Simulation summary

We ran r²SCAN on an O atom (bonded to 2 In, 1 Ga and 1 Zn; 3.93 Å from the defect) at interstitial H (charge -1; as H on metal; nearest metals In at 1.7 Å, Zn at 3.0 Å, Ga at 3.2 Å, Zn at 3.4 Å and Zn at 3.5 Å) in InGaZnO4 quenched into the amorphous state at 270 K ps⁻¹ (remark: such values missed their lab check; a learned potential made the glass; usually not the lowest form at this charge) and found that its ¹⁷O NMR quadrupolar coupling parameter C_Q is 1.68 MHz and its electric field gradient asymmetry parameter is 0.88.
When an O atom (bonded to 2 In and 2 Zn; 3.26 Å from the defect) at an O vacancy holding two H (charge 0; as two H on metals; the missing O was bonded to 2 In and 1 Zn; nearest metals In at 2.1 Å, In at 2.1 Å, Zn at 2.2 Å, In at 3.2 Å and Zn at 3.2 Å) in amorphous In-Ga-Zn oxide (In:Ga:Zn = 5:1:3) is calculated with HSE06 on r2SCAN geometries (remark: such values missed their lab check; a learned potential made the glass), the ¹⁷O NMR quadrupolar coupling parameter C_Q is 5.49 MHz.
When an O atom (bonded to 3 In and 1 Ga; 2.54 Å from the defect) at an O vacancy holding one H (charge +1; as H on metal; the missing O was bonded to 1 In and 3 Ga; nearest metals Ga at 1.8 Å, In at 2.0 Å, Ga at 2.5 Å, Ga at 2.7 Å and Ga at 3.0 Å) in amorphous In-Ga oxide (In:Ga = 1:1) is calculated with HSE06 on r2SCAN geometries (remark: such values missed their lab check; a learned potential made the glass), the ¹⁷O NMR quadrupolar coupling parameter C_Q is -2.65 MHz.
We ran HSE06 on r2SCAN geometries on an O atom (bonded to 2 Ga and 1 Zn; to 2 Ga and 2 Zn without the defect; 1.62 Å from the defect) at interstitial H (charge -1; as a hydroxyl; nearest metals Zn at 2.3 Å, Zn at 2.4 Å, Ga at 2.7 Å, Zn at 2.7 Å and Ga at 2.7 Å) in amorphous In-Ga-Zn oxide (In:Ga:Zn = 2:2:1) (remark: such values missed their lab check; a learned potential made the glass; the structure isn't a minimum in HSE06; metals trap two of the electrons, and in HSE06 such forms are almost never as stable as charge +1; the sign means little, as η is near 1) and found that its ¹⁷O NMR quadrupolar coupling parameter C_Q is -3.74 MHz.
When an O atom (bonded to 1 In, 1 Ga and 2 Zn; 3.22 Å from the defect) at an O vacancy holding two H (charge +2; as one H on metal and a hydroxyl; the missing O was bonded to 2 In and 2 Zn; nearest metals Zn at 1.8 Å, In at 2.1 Å, In at 2.4 Å, Zn at 3.0 Å and Ga at 3.4 Å) in amorphous In-Ga-Zn oxide (In:Ga:Zn = 1:1:2) is calculated with LAK on r2SCAN geometries (remark: such values missed their lab check; a learned potential made the glass), the ¹⁷O NMR quadrupolar coupling parameter C_Q is 2.79 MHz.
When an O atom (bonded to 2 In and 1 Ga; 2.86 Å from the defect) at interstitial H (charge +1; as a hydroxyl; nearest metals Ga at 2.5 Å, Ga at 2.6 Å, In at 2.7 Å, In at 2.8 Å and In at 2.9 Å) in amorphous oxide of In and Ga in the atomic ratio 2:1 is calculated with HSE06 on r2SCAN geometries (remark: such values missed their lab check; a learned potential made the glass), the ¹⁷O NMR quadrupolar coupling parameter C_Q is 5.55 MHz.
We ran HSE06 on r2SCAN geometries on an O atom (bonded to 4 Zn; 2.72 Å from the defect) at interstitial H (charge -1; as H on metal; nearest metals Zn at 1.7 Å, Zn at 1.7 Å, Zn at 2.5 Å, Zn at 2.7 Å and Zn at 2.8 Å) in amorphous In-Zn oxide (In:Zn = 1:3) (remark: such values missed their lab check; a learned potential made the glass; usually not the lowest form at this charge) and found that its ¹⁷O NMR quadrupolar coupling parameter C_Q is -1.49 MHz.
When an O atom (bonded to 3 Ga; 3.39 Å from the defect) at interstitial H (charge -1; as H on metal; nearest metals In at 1.9 Å, In at 1.9 Å, Ga at 2.7 Å, Ga at 2.8 Å and Ga at 3.3 Å) in amorphous oxide of In and Ga in the atomic ratio 1:2 is calculated with HSE06 on r2SCAN geometries (remark: such values missed their lab check; a learned potential made the glass; usually not the lowest form at this charge), the ¹⁷O NMR quadrupolar coupling parameter C_Q is 5.37 MHz.
We ran LAK on r2SCAN geometries on an O atom (bonded to 2 In and 1 Ga; 1.66 Å from the defect) at interstitial H (charge +1; as a hydroxyl; nearest metals In at 2.7 Å, Ga at 2.7 Å, In at 2.7 Å, In at 2.8 Å and In at 2.9 Å) in amorphous In-Ga-Zn oxide (In:Ga:Zn = 4:1:1) (remark: such values missed their lab check; a learned potential made the glass) and found that its ¹⁷O NMR quadrupolar coupling parameter C_Q is 2.57 MHz.
We ran r²SCAN on an O atom (bonded to 3 In; 3.10 Å from the defect) at interstitial H (charge +1; as a hydroxyl; nearest metals In at 2.5 Å, In at 2.6 Å, Zn at 2.8 Å, In at 3.1 Å and Ga at 3.3 Å) in amorphous mixed oxide of indium, gallium and zinc in the atomic proportions 10:1:1 (remark: such values missed their lab check; a learned potential made the glass) and found that its ¹⁷O NMR quadrupolar coupling parameter C_Q is 2.31 MHz and its electric field gradient asymmetry parameter is 0.65.
We ran HSE06 on r2SCAN geometries on an O atom (of a hydroxyl; neighbours Ga at 1.94 Å (which has 5 O), In at 2.09 Å (5 O); H at 0.987 Å; 0.99 Å from the defect) at interstitial H (charge +1; as a hydroxyl; nearest metals Ga at 2.4 Å, Ga at 2.6 Å, In at 2.6 Å, Ga at 2.8 Å and Ga at 2.9 Å) in amorphous mixed oxide of indium, gallium and zinc in the atomic proportions 1:4:1 (remark: such values missed their lab check; a learned potential made the glass; includes a lasting rearrangement of the glass) and found that its ¹⁷O NMR quadrupolar coupling parameter C_Q is 6.89 MHz and its electric field gradient asymmetry parameter is 0.26.
When an O atom (bonded to 2 Ga and 1 Zn; 3.68 Å from the defect) at interstitial H (charge +1; as a hydroxyl; nearest metals Zn at 2.6 Å, Ga at 2.7 Å, Zn at 2.8 Å, Zn at 2.8 Å and In at 2.9 Å) in amorphous In-Ga-Zn oxide (In:Ga:Zn = 5:1:6) is calculated with r²SCAN (remark: such values missed their lab check; a learned potential made the glass), the ¹⁷O NMR quadrupolar coupling parameter C_Q is 5.08 MHz and the electric field gradient asymmetry parameter is 0.17.
When an O atom (bonded to 1 Ga and 3 Zn; 2.80 Å from the defect) at an O vacancy holding one H (charge -1; as H on metal; the missing O was bonded to 1 Ga and 3 Zn; nearest metals Zn at 1.4 Å, Zn at 1.9 Å, Zn at 2.0 Å, Ga at 2.3 Å and Zn at 3.3 Å) in amorphous oxide of Ga and Zn in the atomic ratio 1:5 is calculated with r²SCAN (remark: such values missed their lab check; a learned potential made the glass; it may ionize in a larger cell; metals trap two of the electrons, and in HSE06 such forms are almost never as stable as charge +1), the ¹⁷O NMR quadrupolar coupling parameter C_Q is 2.46 MHz and the electric field gradient asymmetry parameter is 0.85.
When an O atom (bonded to 3 Zn at 1.91 to 1.94 Å) in amorphous mixed oxide of indium, gallium and zinc in the atomic proportions 1:1:4 (pristine, quenched model 2) is calculated with r²SCAN (remark: such values missed their lab check; a learned potential made the glass), the ¹⁷O NMR quadrupolar coupling parameter C_Q is -3.88 MHz and the electric field gradient asymmetry parameter is 0.68.
We ran LAK on r2SCAN geometries on an O atom (of a hydroxyl; neighbours In at 2.24 Å (which has 5 O), In at 2.35 Å (6 O), In at 2.48 Å (4 O); H at 0.968 Å; 0.97 Å from the defect) at interstitial H (charge -1; as a hydroxyl; nearest metals In at 2.7 Å, In at 2.8 Å, In at 2.9 Å, Ga at 2.9 Å and Ga at 2.9 Å) in amorphous mixed oxide of indium, gallium and zinc in the atomic proportions 2:1:1 (remark: such values missed their lab check; a learned potential made the glass; metals trap two of the electrons, and in HSE06 such forms are almost never as stable as charge +1; includes a lasting rearrangement of the glass) and found that its ¹⁷O NMR quadrupolar coupling parameter C_Q is -6.55 MHz and its electric field gradient asymmetry parameter is 0.60.
We ran HSE06 on r2SCAN geometries on an O atom (bonded to 4 In; 2.54 Å from the defect) at an O vacancy holding two H (charge 0; as two H on metals; the missing O was bonded to 3 In; nearest metals In at 1.9 Å, In at 2.1 Å, In at 2.1 Å, In at 3.7 Å and In at 3.7 Å) in amorphous oxide of In and Ga in the atomic ratio 3:1 (remark: such values missed their lab check; a learned potential made the glass) and found that its ¹⁷O NMR quadrupolar coupling parameter C_Q is 2.94 MHz.
We ran r²SCAN on an O atom (bonded to 1 In, 2 Ga and 1 Zn at 1.81 to 2.32 Å) in amorphous In-Ga-Zn oxide (In:Ga:Zn = 1:3:6) (defect-free, quenched sample 2) (remark: such values missed their lab check; a learned potential made the glass) and found that its ¹⁷O NMR quadrupolar coupling parameter C_Q is -4.25 MHz and its electric field gradient asymmetry parameter is 0.66.
We ran LAK on r2SCAN geometries on an O atom (bonded to 3 Ga; 3.24 Å from the defect) at interstitial H (charge +1; as a hydroxyl; nearest metals Ga at 2.4 Å, Ga at 2.4 Å, Ga at 2.7 Å, Ga at 2.7 Å and Ga at 2.7 Å) in Ga2O3 in the amorphous state (remark: such values missed their lab check; a learned potential made the glass) and found that its ¹⁷O NMR quadrupolar coupling parameter C_Q is 4.27 MHz.
When an O atom (bonded to 1 In, 1 Ga and 2 Zn; 2.85 Å from the defect) at an O vacancy holding one H (charge +1; as H on metal; the missing O was bonded to 1 In, 1 Ga and 1 Zn; nearest metals Ga at 1.6 Å, Zn at 2.0 Å, In at 2.4 Å, Zn at 3.5 Å and Zn at 3.7 Å) in amorphous mixed oxide of indium, gallium and zinc in the atomic proportions 2:1:2 is calculated with r²SCAN (remark: such values missed their lab check; a learned potential made the glass), the ¹⁷O NMR quadrupolar coupling parameter C_Q is -3.02 MHz and the electric field gradient asymmetry parameter is 0.19.
We ran LAK on r2SCAN geometries on an O atom (bonded to 2 Ga and 2 Zn; to 2 Ga and 1 Zn without the defect; 2.35 Å from the defect) at an O vacancy holding one H (charge -1; as H on metal; the missing O was bonded to 3 Ga; nearest metals Ga at 1.4 Å, Zn at 2.0 Å, Ga at 2.3 Å, Zn at 3.0 Å and Ga at 3.2 Å) in amorphous mixed oxide of indium, gallium and zinc in the atomic proportions 1:2:1 (remark: such values missed their lab check; a learned potential made the glass; metals trap two of the electrons, and in HSE06 such forms are almost never as stable as charge +1) and found that its ¹⁷O NMR quadrupolar coupling parameter C_Q is -3.70 MHz.
We ran LAK on r2SCAN geometries on an O atom (bonded to 2 In and 2 Zn; 3.41 Å from the defect) at an O vacancy (charge +2; the missing O was bonded to 4 In; nearest metals In at 2.1 Å, In at 2.2 Å, In at 2.4 Å, In at 2.8 Å and Zn at 3.0 Å) in amorphous oxide of In and Zn in the atomic ratio 1:2 (remark: such values missed their lab check; a learned potential made the glass; includes a lasting rearrangement of the glass) and found that its ¹⁷O NMR quadrupolar coupling parameter C_Q is 2.19 MHz.
When an O atom (bonded to 1 In and 3 Zn at 1.90 to 2.17 Å) in amorphous oxide of In and Zn in the atomic ratio 1:1 (pristine, quenched model 1) is calculated with r2SCAN with semicore states (remark: such values missed their lab check; a learned potential made the glass), the ¹⁷O NMR quadrupolar coupling parameter C_Q is -1.74 MHz.